According to LAK on r2SCAN geometries, a Zn atom (bonded to 4 O; 2.61 Å from the defect) at interstitial H (charge -1; as a hydroxyl; nearest metals Zn at 2.6 Å, Zn at 2.6 Å, In at 2.7 Å, Ga at 2.8 Å and Ga at 3.1 Å) in low-density amorphous InGaZnO4 (4.75 g/cm³) (remark: such values missed their lab check; a learned potential made the glass; metals trap two of the electrons, and in HSE06 such forms are almost never as stable as charge +1) has a ⁶⁷Zn C_Q of 30.1 MHz. According to HSE06 on r2SCAN geometries, a Zn atom (bonded to 4 O; 3.79 Å from the defect) at interstitial H (charge -1; as a hydroxyl; nearest metals Zn at 2.2 Å, Zn at 2.3 Å, In at 2.5 Å, In at 2.6 Å and In at 2.6 Å) in amorphous In-Zn-O with In:Zn = 1:3 (remark: such values missed their lab check; a learned potential made the glass; it may ionize in a larger cell; metals trap two of the electrons, and in HSE06 such forms are almost never as stable as charge +1; includes a lasting rearrangement of the glass) has a ⁶⁷Zn C_Q of 22.4 MHz.